Computed values

r²SCAN run on Hf6OsTe2 [P-62m] finished: modulus of elasticity in shear = 64 GPa, Young modulus = 167 GPa
HISS run on Lu2Zn6Th2O6S7 [P-4m2] finished: calculated bandgap energy Eg from HISS = 4.00 eV, offset of the lowest direct gap above the band gap calculated with HISS = 0.03 eV